Computed values

* Ti6GaSn2 (P31m), neutral native tin interstitial, 27-atom cell, from the pure elements: DFT (PBEsol) defect formation energy 3.38 eV
* GaTaO4 (Pnc2), neutral Ta-on-Ga antisite, 24-atom cell, from the pure elements: DFT (PBEsol) defect formation energy -0.42 eV